When InLa2Pd2 (201) in P4/mbm (Pd-terminated, with La beneath) is calculated with r2SCAN, the tensile surface stress τ averaged over in-plane directions is 0.9 N/m.
We ran r2SCAN on GaLaZn (10-10) in P63/mmc (terminated by half a layer of La, with ZnGa beneath) and found that its tensile surface stress τ averaged over in-plane directions is 0.4 N/m.
We ran r2SCAN+rVV10 on F5Ir (510) in C2/c (F-terminated, with half a layer of F, half a layer of F, F, 2 Ir and 4 F beneath) and found that its tensile surface stress τ averaged over in-plane directions is 0.0 N/m.
We ran r2SCAN on the (011) surface of AgScSnS4 in Imma (ending in half a plane of Sn over Ag) and found that its tensile surface stress τ averaged over in-plane directions is 0.2 N/m.
When BaMg2Sb2 (0001) in P-3m1 (Mg-terminated, with Sb beneath) is calculated with r2SCAN+rVV10, the tensile surface stress τ averaged over in-plane directions is 0.4 N/m.
We ran r2SCAN on the (01-12) surface of Co2Ir3 in R-3m (ending in Ir over Co, Ir and Co) and found that its tensile surface stress τ averaged over in-plane directions is 2.7 N/m.
We ran r2SCAN on PdPrSn (10-10) in P-62m (Pr-terminated, with Pd beneath) and found that its tensile surface stress τ averaged over in-plane directions is 1.2 N/m.
We ran r2SCAN on HfSiW (001) in Pnma (Hf-terminated, with Si beneath) and found that its tensile surface stress τ averaged over in-plane directions is 2.7 N/m.
When Sb5Sc6Se (131) in C2/m (Sb5Sc6Se-terminated, with Sb5Sc6Se beneath) is calculated with r2SCAN, the tensile surface stress τ averaged over in-plane directions is 1.5 N/m.
When AsF7Pb (-131) in P-1 (terminated by half a layer of F, with half a layer of As2F10, 2 F, Pb, Pb, half a layer of F and As2F10 beneath) is calculated with r2SCAN+rVV10, the tensile surface stress τ averaged over in-plane directions is 0.3 N/m.
When AsLa6S2Te3 (010) in C2/m (La2TeS-terminated, with La2AsTe beneath) is calculated with r2SCAN+rVV10, the tensile surface stress τ averaged over in-plane directions is 1.0 N/m.
We ran r2SCAN on GeS5Sc6 (010) in C2/m (Sc2S2-terminated, with Sc2GeS beneath) and found that its tensile surface stress τ averaged over in-plane directions is 1.0 N/m.
When BrFeO3Sr2 (001) in P4/nmm (Br-terminated, with Sr beneath) is calculated with r2SCAN+U+rVV10, the tensile surface stress τ averaged over in-plane directions is 0.5 N/m.
We ran r2SCAN on the (010) surface of TbPt2Si in Pnma (ending in Pt over TbSi) and found that its tensile surface stress τ averaged over in-plane directions is -1.4 N/m.
We ran r2SCAN on GeNdSi (013) in Imma (Si-terminated, with Ge beneath) and found that its tensile surface stress τ averaged over in-plane directions is 0.7 N/m.
When BaGe3Mg4 (102) in P4/mmm (Mg-terminated, with Ge beneath) is calculated with r2SCAN, the tensile surface stress τ averaged over in-plane directions is 0.8 N/m.
When Au3Ga4SiSr2 (112) in P-4m2 (AuGa-terminated, with Sr2AuGa2Si beneath) is calculated with r2SCAN, the tensile surface stress τ averaged over in-plane directions is 1.2 N/m.
When the (10-11) surface of C40 VSi2 in P6422 (ending in half a plane of Si over Si) is calculated with r2SCAN, the tensile surface stress τ averaged over in-plane directions is 2.5 N/m.
We ran r2SCAN+rVV10 on Bi3PS3 (001) in P21/m (Bi-terminated, with 2 S beneath) and found that its tensile surface stress τ averaged over in-plane directions is -0.3 N/m.
We ran r2SCAN+U on α-FeO4S (110) (terminated by half a layer of Fe, with O beneath) and found that its tensile surface stress τ averaged over in-plane directions is -1.4 N/m.
When Mo3S4 (01-12) in R-3 (S-terminated, with S and Mo beneath) is calculated with r2SCAN, the tensile surface stress τ averaged over in-plane directions is -0.1 N/m.
When BiInS2 (01-12) in R-3m (S-terminated, with BiIn beneath) is calculated with r2SCAN+rVV10, the tensile surface stress τ averaged over in-plane directions is -0.1 N/m.
We ran r2SCAN on Ga3Ti2 (121) in P4/m (Ga3Ti2-terminated, with Ga3Ti2 beneath) and found that its tensile surface stress τ averaged over in-plane directions is 2.0 N/m.
We ran r2SCAN on Fe4NbTi (100) in F-43m (terminated by half a layer of Ti, with 2 Fe beneath) and found that its tensile surface stress τ averaged over in-plane directions is 1.5 N/m.
We ran r2SCAN on IrTa3Zr2 (10-10) in P63/mmc (terminated by half a layer of Ir, with 2 Ta beneath) and found that its tensile surface stress τ averaged over in-plane directions is 0.9 N/m.
When Hf2N2Zr (01-15) in R-3m (Hf-terminated, with N beneath) is calculated with r2SCAN, the tensile surface stress τ averaged over in-plane directions is 2.5 N/m.
When La2MoO5 (211) in I4/m (terminated by 4 O, with MoO beneath) is calculated with r2SCAN+U, the tensile surface stress τ averaged over in-plane directions is 1.1 N/m.
When IrMgNd4 (110) in F-43m (Mg-terminated, with Ir, 5 Nd and Nd6Mg2Ir2 beneath) is calculated with r2SCAN, the tensile surface stress τ averaged over in-plane directions is 0.6 N/m.
When Cu2Rh (0001) in P-3m1 (Cu-terminated, with Rh beneath) is calculated with r2SCAN, the tensile surface stress τ averaged over in-plane directions is 1.5 N/m.
We ran r2SCAN+rVV10 on Sn4SrTe5 (103) in Immm (terminated by half a layer of SrTe, with SnTe beneath) and found that its tensile surface stress τ averaged over in-plane directions is -0.1 N/m.
When Ba2CuH6O6 (10-1) in P21/c (H-terminated, with O beneath) is calculated with r2SCAN, the tensile surface stress τ averaged over in-plane directions is 0.0 N/m.
When Ba5LaS6 (131) in C2/m (S-terminated, with Ba5LaS4 beneath) is calculated with r2SCAN+rVV10, the tensile surface stress τ averaged over in-plane directions is 0.8 N/m.